First-principles data

isolated Mo_ad on Cu(100) (biaxial tension, ε = 3%) | PBEsol (remark: the same calculation in r2SCAN+rVV10 missed its lab check on metal adatoms) | adsorption energy from the free atom (negative if bound): -3.225 eV